α-Al<sub>2</sub>O<sub>3</sub>, complex formed by aluminum-site hafnium and a missing oxygen atom, charge 0, spin 1/2, about C1 symmetry by PBEsol on HSE06 geometries => net spin magnetization summed over all Al sites 0.25 electrons, net spin magnetization summed over all Hf sites 0.49 electrons, net spin magnetization summed over all O sites 0.25 electrons
wurtzite AlN (P6<sub>3</sub>mc), complex formed by aluminum-site gallium and a missing nitrogen atom, charge +2, spin 1/2, about Cs symmetry by PBEsol on HSE06 geometries => net spin magnetization summed over all Al sites 0.47 electrons, net spin magnetization summed over all Ga sites 0.21 electrons, net spin magnetization summed over all N sites 0.32 electrons